Relaxed structures from a DFT study of SiH3(NMe2) adsorbed on bare GaP(110)

They can include metastable forms and reference structures, such as a clean host or a free molecule. Learned potentials proposed many of the starting structures, and made any amorphous part.

A slab (C2Ga30H9NP30Si), relaxed in r2SCAN+rVV10 with the first 24 atoms held:
73
Lattice="11.5331 0 0 0 10.8735 0 0 0 29" pbc="T T F"
P 1.923 1.507 5
P 5.767 1.509 5
P 9.61 1.507 5
P 1.922 6.945 5.001
P 5.767 6.945 5
P 9.611 6.945 5.001
Ga 0 0.376 5.609
Ga 3.845 0.375 5.609
Ga 7.688 0.375 5.609
Ga 0 5.812 5.609
Ga 3.845 5.813 5.609
Ga 7.689 5.813 5.609
Ga 1.923 2.694 7.054
Ga 5.767 2.695 7.055
Ga 9.611 2.694 7.054
P 0 4.058 7.123
P 3.844 4.06 7.124
P 7.689 4.06 7.124
Ga 1.922 8.131 7.055
Ga 5.767 8.131 7.055
Ga 9.611 8.131 7.055
P 0 9.496 7.125
P 3.844 9.496 7.125
P 7.689 9.496 7.125
Ga 0.001 0.003 9.048
Ga 3.845 0.007 9.042
Ga 7.688 0.003 9.047
P 1.922 1.384 9.047
P 5.768 1.383 9.047
P 9.611 1.383 9.048
Ga 3.845 5.435 9.048
Ga 7.69 5.438 9.047
Ga 11.532 5.437 9.045
P 1.921 6.814 9.045
P 5.767 6.815 9.045
P 9.611 6.819 9.048
P 3.843 9.508 10.944
Ga 1.925 2.684 11.047
Ga 5.768 2.679 11.05
Ga 9.612 2.7 11.037
P 3.847 4.049 10.968
P 0.005 4.058 10.968
P 7.685 4.057 10.968
Ga 1.931 8.14 11.024
Ga 5.757 8.142 11.024
Ga 9.611 8.139 11.034
P 0.002 9.499 10.975
P 7.687 9.499 10.973
Ga 0.002 0.379 12.496
Ga 7.683 0.379 12.492
Ga 3.846 5.803 12.476
Ga 7.692 5.811 12.478
Ga 11.53 5.812 12.48
Ga 3.84 0.262 12.612
P 1.922 1.507 13.095
P 5.762 1.5 13.096
P 9.609 1.51 13.093
P 1.927 6.942 13.082
P 5.766 6.945 13.083
P 9.611 6.947 13.095
H 3.8 9.872 13.974
H 1.97 9.677 15.499
Si 3.429 9.901 15.483
H 3.861 0.374 15.912
H 4.311 6.659 15.866
H 6.283 8.257 16.028
H 2.702 7.293 16.25
N 4.244 8.713 16.369
C 3.758 7.351 16.513
H 5.96 9.905 16.601
C 5.655 8.861 16.693
H 3.88 7.022 17.55
H 5.837 8.542 17.725
